r2SCAN+rVV10 predicts that initially bare Si(100), with buckled dimers (p(2×2)), after adsorbing 3.4 N per nm² (1.18 nm² cell) (remark: a rebuilt layer, which a real surface needn't reach; from a provisional projection) has a mean ICOHP of the intact back bonds to Si before the modification (surface Si bonded to 1 N of the added atoms) of -5.28 eV and a mean ICOHP of the intact back bonds to Si after the modification (surface Si bonded to 1 N of the added atoms) of -5.41 eV.